Zr3Co11B4 (space group P6/mmm) | DFT (r2SCAN) | largest atomic moment 1.79 μB | magnetisation 0.00 T | size of the spin polarisation at Fermi level 0.00 % | lead of parallel spins over the best other order -8 meV per magnetic atom
VSeS (space group F-43m) | DFT (r2SCAN) | largest atomic moment 1.23 μB | magnetisation 0.00 T | size of the spin polarisation at Fermi level 0.00 % | lead of parallel spins over the best other order -7.7 meV per magnetic atom
NiHf$_{3}$S$_{6}$ (space group Pnma) | DFT (r2SCAN) | calculated band gap 0.62 eV
Ti$_{2}$TaO$_{6}$ (space group P4$_{2}$/mnm) | DFT (r2SCAN) | bulk modulus 231 GPa